First-principles data

compound & system & theory & remark & result \\
\hline
Be-on-Ga substitutional defect at the interface of InAs on (001)-oriented GaSb & areal density 1.33 × 10¹⁴ cm⁻² & r²SCAN & - & energy relative to the main interface site (in place of Ga, in the interior of GaSb) 0.04 eV; energy relative to the main interface site (in place of Ga, in the eighth atomic layer of GaSb) 0.04 eV; energy relative to the main interface site (in place of Ga, in the fourth atomic layer of GaSb) 0.03 eV; energy relative to the main interface site (in place of Ga, in the second atomic layer of GaSb) 0.00 eV \\
Al₃Sc (111)/SrO-terminated cubic perovskite-type SrTiO₃ (001) interface & - & r2SCAN+rVV10 & this method failed its lab check & work of separation 0.90 J/m²; work of adhesion (at most twice the metal's surface energy) 0.90 J/m²; contact angle 113 degrees \\
tetragonal BPO₄ (100) deposited on monoclinic BiSe₂ (101̄) & - & r2SCAN+rVV10 & - & work of separation 0.34 J/m²; shortest distance across 2.76 Å; interface dipole 0.11 eV \\
2L-PdPS & - & r2SCAN+rVV10 & this method failed a lab check: work of separation & work of separation 0.453 J/m² \\
M'-GdTaO₄ (111̄) deposited on tetragonal Sr₄As₂O (001) & - & r2SCAN+rVV10 & - & work of separation 0.71 J/m²; shortest distance across 2.36 Å; interface dipole 0.50 eV \\
Ru (0001)/rutile-type SnO₂ (100) interface & - & r2SCAN+rVV10 & the interface didn't stay intact; this method failed a lab check: a work of adhesion's change between two substrates & work of separation 2.13 J/m²; work of adhesion (at most twice the metal's surface energy) 2.13 J/m²; contact angle 110 degrees \\
PtS2 on PtSeTe & - & r2SCAN+rVV10 & - & binding energy 15.02 meV/Å²; spacing 3.534 Å; interface dipole 0.229 eV \\
antifluorite Ir₂P (110)/tetragonal SnO₂ (110) Schottky contact & - & r2SCAN+rVV10 with HSE06 band edges & this method failed a lab check: a barrier's change between two metals on one substrate & electron barrier -0.04 eV; hole barrier 2.89 eV \\